Calculated properties

| Formula | Case | Theory | Calculated min. direct gap [eV] |
|---|---|---|---|
| CsCl-type BaTe | P = 6 GPa | r2SCAN+D3(BJ) | 1.088 |